Calculated properties

wurtzite GaN [P63mc], Ta at the Ga position, charge +1, spin 1/2, about Cs symmetry, nucleus: Ga with 4 N at 1.92 to 1.96 Å, 3.27 Å from the atom with the most spin, mean of 2 alike; PBEsol on HSE06 geometries; quadrupole coupling eQVzz/h of ⁶⁹Ga 13.7 MHz; net spin on the atom (in its Voronoi cell) 0.017 electrons